Simulation summary

non-crystalline Hf0.57Al0.43O0.714N0.714
functional: r2SCAN+rVV10
remark: a learned potential made the glass; this method failed its lab check; its conductivities tend to be low
harmonic (Allen-Feldman) thermal conductivity at 100 K: 0.344 W/(m K)
harmonic (Allen-Feldman) thermal conductivity at 150 K: 0.489 W/(m K)
harmonic (Allen-Feldman) thermal conductivity at 200 K: 0.608 W/(m K)
harmonic (Allen-Feldman) thermal conductivity at 250 K: 0.702 W/(m K)
harmonic (Allen-Feldman) thermal conductivity at 400 K: 0.863 W/(m K)
harmonic (Allen-Feldman) thermal conductivity at 500 K: 0.916 W/(m K)